Ge(100)-(2×1):OH,H with one OH and one H per dimer and the OH groups aligned along one side of the row, reaction O-H* + TiCl4 → O-TiCl3* + HCl (first ligand exchange), 1.28 nm² surface cell by HSE06-D3(BJ)//r2SCAN+rVV10 with a CCSD(T) cluster correction (remark: not checked against measurements) → adsorption energy prior to reaction, negative for binding -1.31 eV, energy of reaction between isolated reactants and isolated products -0.77 eV, reaction energy excluding product desorption (separated reactants to adsorbed products) -1.04 eV, E<sub>des</sub> (product) 0.27 eV
amorphous AlOF, ligand transfer F* + GeCl4 → Cl* + GeFCl3, which hands Cl to a top Al atom (originally bonded to 4 F and 2 O), 1.39 nm² cell by HSE06-D3(BJ)//r2SCAN+rVV10 (remark: not checked against measurements; one site of one small amorphous model; the starting site has a lower form) → pre-reaction adsorption energy, negative for a bound state -0.62 eV, E<sub>rxn</sub>, isolated reactants to isolated products 0.37 eV, E(adsorbed products) − E(separated reactants) -0.64 eV, reaction energy of the product desorption step 1.01 eV